Computed values

| formula | case | functional | remark | ΔE per unit area [meV/Å²] |
|---|---|---|---|---|
| monolayer GaSe-type AlSe on a polar monolayer of CuInP2Se6 | √3×√3 on 1×1 cells, rotated by 30°, the polar layer strained to fit, as the polar layer's dipole switches from away from GaSe-type AlSe to toward it | optB86b-vdW | not checked against measurements; sensitive to the choice of valence shells | -0.81 |
| SnSe₂ monolayer on a polar single-layer CuBiP₂Se₆ substrate | polar dipole away from SnSe₂ → toward SnSe₂, √3×√3 on 1×1 rotated 30°, polar layer strained | rev-vdW-DF2 | not checked against measurements; sensitive to the choice of valence shells | -0.32 |